Li4Cl3Br in Cmmm, -3% uniaxial strain along [100] by PBE => atomic volume 17.7 Å³/atom